DFT results

formula	symmetry	method	result
MoWAl2Co4	Amm2	DFT-PBEsol	density of states N(E) averaged over approximately EF ± 0.2 eV 0.797 states/eV per atom; degree of spin polarisation around EF -0.62 %; largest local magnetic moment (spin contribution) 0.307 μ_B
La1 Mg5	F-43m, No. 216	r²SCAN+SOC	density of states N(E) averaged over approximately EF ± 0.2 eV 0.517 states/eV per atom
FeCoPt2	Pmmm	WC	density of states N(E) averaged over approximately EF ± 0.2 eV 1.015 states/eV per atom; average Fermi velocity 3.082 10⁵ m/s; degree of spin polarisation around EF -59.54 %; largest local magnetic moment (spin contribution) 2.871 μ_B
Ge2 Nb1 W2	P4/mbm, No. 127	revTPSS	density of states N(E) averaged over approximately EF ± 0.2 eV 0.756 states/eV per atom